DFT results

* Hf(CH2)(CH3)Cp2 adsorbed on Hf/N-terminated HfN(100): rev-vdW-DF2 (remark: this method missed its lab check) formation energy relative to Hf(s), CH$_4$(g) and H$_2$(g) 9.85 eV
* Ni(CO)(ads) on NiSi$_2$(111) with Si termination and a precoverage of 10.4 Si/nm², 1.15 nm² cell: RPBE//rev-vdW-DF2 (remark: the same calculation in rev-vdW-DF2 missed its lab check on clean surfaces) formation energy ΔE$_f$ with respect to solid nickel and gaseous CH$_4$, H$_2$O and H$_2$ 1.55 eV, adsorption energy penalty vs. the clean surface (positive = weaker binding) 0.48 eV
* Ni(CH2CHCH2)Cp adsorbed on Ni/Si-terminated NiSi(111) precovered with 7.8 Ni per nm², 1.16 nm² cell: RPBE//rev-vdW-DF2 (remark: the same calculation in rev-vdW-DF2 missed its lab check on clean surfaces) formation energy from gas-phase (allyl)(cyclopentadienyl)nickel -1.53 eV
* cyclo[CH(SiI2)CHCHCHCH] adsorbed on Si-terminated Mo5Si3(110): RPBE//rev-vdW-DF2 (remark: the same calculation in rev-vdW-DF2 missed its lab check; some starts fell apart, so it may be short-lived) formation energy w.r.t. HI(g) + SiH$_4$(g) + CH$_4$(g) + H$_2$(g) 4.71 eV
* hafnium substituting for zinc near the interface of amorphous HfO$_2$ on amorphous InGaZn$_4$O$_7$, 7.0 Å into the amorphous InGaZn4O7 from interface 1, at a site bonded to 4 O, Fermi level at the VBM of amorphous InGaZn4O7, against hcp Hf and hcp Zn: HISS (remark: one site in one model; a hybrid's energy for a metal is a doubtful reference; not checked against measurements) formation energy for a defect charge of +2 -11.47 eV
* N on O's site in amorphous InGaZnO4 of low density (4.75 g/cm³), at an O site originally bonded to Ga at 1.84 Å, In at 2.04 Å, In at 2.11 Å, Fermi level at the conduction band minimum, against ½N2 and ½O2: DFT-r2SCAN (remark: a learned potential made the glass; not checked against measurements, and a related check on crystals missed; one site in one model) energy of formation for charge state +1 5.26 eV
* surface-bound Al(CH$_2$CHCH$_2$) on aluminum-terminated NiAl(100): r2SCAN+rVV10//rev-vdW-DF2 (remark: the same calculation in rev-vdW-DF2 missed its lab check; some starts fell apart, so it may be short-lived) formation energy relative to Al(s), CH$_4$(g) and H$_2$(g) 1.93 eV
* SiH$_2$I adsorbate on the Si-terminated (011) surface of IrSi (axis setting b < a < c) precovered with 8.9 Cl atoms per nm², 1.57 nm² cell: RPBE//rev-vdW-DF2 (remark: the same calculation in rev-vdW-DF2 missed its lab check on clean surfaces) formation energy relative to SiH$_4$(g), HI(g) and H$_2$(g) -0.46 eV
* interstitial O near the interface of amorphous HfO2 on amorphous SiO2, 2.1 Å into the amorphous HfO2 from interface 2, bonded to 1 Hf + 1 Si at charge 0, bonded to 2 Hf + 1 Si at charge -2, Fermi level at the VBM of amorphous HfO2, against O2 molecules: DFT-HSE06 (remark: one site in one model; the defect moves or rebonds away from this site; not checked against measurements) formation energy for a defect charge of 0 0.53 eV
* CHCCHCHO on Pt(111): RPBE//rev-vdW-DF2 (remark: the same calculation in rev-vdW-DF2 missed its lab check) formation energy relative to CH$_4$(g), H$_2$O(g) and H$_2$(g) 6.74 eV
* CHOH adsorbed on Ir(111) with a precoverage of 2.9 CH$_2$CHCH$_2$ nm⁻², 1.03 nm² cell: RPBE//rev-vdW-DF2 (remark: the same calculation in rev-vdW-DF2 missed its lab check on clean surfaces) formation energy relative to CH$_4$(g), H$_2$O(g) and H$_2$(g) 2.26 eV, adsorption energy penalty vs. the clean surface (positive = weaker binding) 0.71 eV
* Al(Me-amd) adsorbed on Al-terminated Ni2Al3(10-11), Me-amd: N,N'-dimethylacetamidinate: r2SCAN+rVV10//rev-vdW-DF2 (remark: the same calculation in rev-vdW-DF2 missed its lab check) formation energy ΔE$_f$ with respect to solid aluminum and gaseous CH$_4$, NH$_3$ and H$_2$ 2.78 eV